{"formula": "dehydrated amorphous SiO2 with strained, exposed Si sites and 1.4 free OH/nm²", "case": "C atom (bonded to 2 C and S) of intact adsorbed PhSH, θ = 0.69 nm⁻²", "xc": "HSE06 ΔSCF on r²SCAN+rVV10 geometries", "remark": "its lab check passed, but had no case like this; one small patch, and a learned potential made the glass; the surface is metastable, as it has a lower form", "C 1s BE (vs. E_vac of the adsorbate-free surface, one-point calibration to experiment) [eV]": 291.81}